First-principles data

With r²SCAN+rVV10, we obtain for GeSe₃Sn (space group P3̄1m) a ΔH_f of -0.3 eV per atom.